Computed values

[DD-PBE0 on HSE06 geometries] diamond cubic Si in Fd-3m, In on Si's site next to a vacancy of Si, charge 0, spin 1/2, about C2h symmetry, nucleus: Si with 4 Si at 2.35 to 2.36 Å, 3.91 Å from the atom with the most spin, mean of 4 alike (remark: sensitive to the k-mesh; the isotropic part lacks core polarization): isotropic part of the ²⁹Si hyperfine tensor = -8.47 MHz, axial component b of the ²⁹Si hyperfine tensor (A∥ = a + 2b) = -2.75 MHz